Computed values

According to PET-MAD-S 1.6 (machine-learned potential), tetragonal MgIn2GeN4 (I-4, tetragonal) has an elastic modulus C44 of 106.8 GPa, a Hill-averaged Poisson ratio of 0.284, a longitudinal sound speed in the polycrystalline material of 6.439 km s⁻¹, a polycrystalline transverse sound velocity of 3.535 km s⁻¹ and a Debye temperature from elastic constants of 491.7 K. At the rVV10 level, Bi4Te3S3 (Pmn21) (+2.25% shear strain between [010] and [100]) shows a lowest optical-branch frequency at the BZ center (negative for an imaginary mode) of 11.12 cm⁻¹. At the DFT-HSE06 level, tetragonal V3Al (P4/mmm, tetragonal) (-0.8% biaxial strain in the (100) plane) shows a lowest optical-branch frequency at the BZ center (negative for an imaginary mode) of 171.2 cm⁻¹. According to DFT-PBEsol, rhombohedral ordered InP0.25Sb0.75 (R3m, rhombohedral) (-4.5% biaxial strain in the (0001) plane) has a lowest optical-branch frequency at the BZ center (negative for an imaginary mode) of 25.37 cm⁻¹. At the DFT-PBEsol level, tetragonal Fe5Ni (P4/mmm, tetragonal) (+3% uniaxial strain along [001]) (remark: not the ground state) shows a lowest optical-branch frequency at the BZ center (negative for an imaginary mode) of 80.44 cm⁻¹. According to DFT-r2SCAN, FeB-type titanium monosilicide (remark: without LO-TO splitting) has a highest optical phonon frequency at Γ of 465 cm⁻¹. At the DFT-HSE06 level, tetragonal EuNiZnAl2 (I4mm, tetragonal) shows a ΔH_f of -0.35 eV atom⁻¹. At the PBEsol+DMFT level, YRuGe3 (I4mm) shows a largest lasting magnetic moment of any d shell in the paramagnetic regime of 0.042 Bohr magnetons, a largest instantaneous d-shell magnetic moment of 1.427 Bohr magnetons and a QP mass enhancement of 1.050. According to DFT-PBEsol, tetragonal NiAlGe (P4/nmm, tetragonal) has a bulk modulus B of 128 GPa. At the WC level, HfZrSi2O8 (I-4) (-1.2% biaxial strain in the (001) plane) shows a calculated smallest direct gap of 4.476 eV. At the EV93 level, monoclinic PNO (Cc, monoclinic) shows a calculated smallest direct gap of 5.915 eV. According to DFT-PBEsol, Cd2HgTe3 (P-4m2) has a mean atomic volume of 34.3 Å³ per atom. At the DFT-HSE06 level, SnGeO4 (I-4m2) (+1% biaxial strain in the (001) plane) shows a calculated smallest direct gap of 3.723 eV. At the DFT-HSE06 level, orthorhombic ordered CsMg0.5Cd0.5As0.75P0.25 (Fmm2, orthorhombic) shows a calculated smallest direct gap of 1.331 eV. According to DFT (LDA), Sc3CoAl3Ge2 (P-62m) (remark: doubtful: it includes the strain energy of another functional's geometry) has a ΔH_f of -0.80 eV atom⁻¹. According to PET-OMat-S+D3(BJ) (machine-learned potential), rhombohedral Ca2HgO3 (R-3m, rhombohedral) has an elastic modulus C44 of 27.25 GPa and a Hill-averaged Poisson ratio of 0.292. At the DFT (LDA) level, tetragonal W2Pt (I4/mcm, tetragonal) (on the lattice of W2Co) shows a DOS within ~0.2 eV of E_F of 0.603 states/eV per atom. According to DFT-PBEsol, BaMgO2 (P3121) has a mean atomic volume of 16.7 Å³ per atom. According to DFT-r2SCAN, rhombohedral Au2SnSb (R-3m, rhombohedral) has a basal-plane ρλ of 8.138 10⁻¹⁶ Ω m² and a ρ_0 × λ (∥ c) of 10.20 10⁻¹⁶ Ω m². At the DFT-r2SCAN level, tetragonal La2NbAsO8 (I-4m2, tetragonal) (+1% biaxial strain in the (100) plane) (remark: without LO-TO splitting) shows a highest optical phonon frequency at Γ of 874 cm⁻¹. At the DFT-r2SCAN level, In2Al3N5 (R3m) shows a ΔH_f of -0.88 eV atom⁻¹. According to WC, orthorhombic SrScGa2 (Amm2, orthorhombic) has a ΔH_f of -0.45 eV atom⁻¹. According to PET-OMat-S (machine-learned potential), tetragonal Mg6CuZn (I4/mmm, tetragonal) has a lowest optical-branch frequency at the BZ center (negative for an imaginary mode) of 57.44 cm⁻¹. According to DFT-r2SCAN, Cd3Hg2Te5 (Imm2) has a conduction-band effective mass of 0.04 m_0. At the MACE-MPA-0 (machine-learned potential) level, KTlCu2Cl4 (I222) shows a mean atomic volume of 29.5 Å³ per atom. At the DFT-PBEsol level, hexagonal Ti2NbAlC2 (P63mc, hexagonal) shows a mean atomic volume of 12.6 Å³ per atom. According to DFT (LDA), orthorhombic CuInSb (Fmmm, orthorhombic) (remark: doubtful: it includes the strain energy of another functional's geometry) has a ΔH_f of 0.09 eV atom⁻¹. According to RS-DDH, anatase titanium(IV) oxide has a calculated E_g of 3.53 eV. When it is measured, the band gap is 3.2 eV (anatase). According to r²SCAN+rVV10, tetragonal Mn2NiGe (P4/mmm, tetragonal) has a DOS within ~0.4 eV of E_F of 0.639 states/eV per atom, a DOS spin polarization near E_F of -19.80 % and a maximum spin magnetic moment on a single atom of 3.703 Bohr magnetons. According to DFT-r2SCAN, Ag3InSb2 (I4/mmm) (remark: doubtful) has a DOS within ~0.2 eV of E_F of 0.352 states/eV per atom. At the DFT-PBEsol level, tetragonal Y3O4I (P4/mmm, tetragonal) shows a conduction-band effective mass of 0.92 m_0. According to PET-OMat-S (machine-learned potential), Ru2Rh (P-6m2) has a lowest optical-branch frequency at the BZ center (negative for an imaginary mode) of 80.57 cm⁻¹.